r2SCAN run on YSc2Zr3N6 (space group C2/m, #12) finished: visible light transmittance of a 10 nm film = 90 %, hyperbolic spectral bandwidth Δ(ħω) = 0.00 eV, interband ε2 averaged over 800–2500 nm = 3.2